Task: estimate the DFT-LDA result for PdAg2Sr (Cmcm, #63) (remark: doubtful: it includes the strain energy of another functional's geometry).
Answer: E_form -0.3 eV/atom

Q: What does MACE-MPA-0 (machine-learned potential) give for CaPbAl2O5 (Cm)?
A: The E_form is -2.6 eV/atom.

Q: What does WC give for LuYN2 (P-3m1, #164)?
A: The E_form is -2.1 eV/atom.

Task: estimate the r2SCAN meta-GGA result for Y4H11F (Cm, #8).
Answer: E_form -1.0 eV/atom

Task: estimate the LAK result for Ga2CoFe5 (Pbam, #55) (remark: doubtful: it includes the strain energy of another functional's geometry).
Answer: E_form -0.1 eV/atom

Task: estimate the SOGGA result for BiSc4S3 (I4/mmm, #139) (remark: doubtful: it includes the strain energy of another functional's geometry).
Answer: E_form -1.5 eV/atom

Task: estimate the r2SCAN meta-GGA result for Cd2BaCs2Se4 (C2/m, #12).
Answer: E_form -1.4 eV/atom

Task: estimate the rev-vdW-DF2 result for Pt2S3Te (C2/m, #12).
Answer: E_form -0.4 eV/atom